DFT results

Calculations on the HfSiC2 (11-20) surface [No. 156] (slab thickness = 8.4 Å) with PBEsol yield a CBM depth below vacuum of 2.65 eV.
With LDA, we obtain for wolframite-type ScTaO4 [P2/c] a theoretical bandgap energy of 4.09 eV.
With HSE06, we obtain for MgZnPI [No. 156] a theoretical smallest direct gap of 1.731 eV.
Calculations on Ca4F6BrCl [No. 6] with PBEsol yield an average distance from Cl to its 10 nearest neighbors of 3.145 Å and an average distance from Br to its 10 nearest neighbors of 3.167 Å.
Calculations on ZrSnS2Se2 [Cm] with rev-vdW-DF2 (remark: doubtful: it includes the strain energy of another functional's geometry) yield an E_form of -0.92 eV atom⁻¹.
Calculations on a neutral vacant N site in yttrium aluminum nitride Y3AlN4 [No. 215] (32-site supercell, all Δμ = 0 relative to the elemental phases) with PBE (remark: doubtful: it includes the strain energy of another functional's geometry) yield a formation energy of 2.78 eV.
Calculations on a (100)-oriented surface of strontium zirconium titanium oxide Sr2ZrTiO6 [No. 87] (slab thickness = 11.4 Å) with vdW-DF-C09 (remark: doubtful: it includes the strain energy of another functional's geometry) yield a surface energy per unit area of 1.40 J m-2.
Calculations on a (010)-oriented surface of hafnium niobium carbide Hf5NbC6 [No. 12] (slab thickness = 4.9 Å) with PW91 yield an electronic density of states near the Fermi level (within about 0.2 eV) of 0.489 states/eV per atom.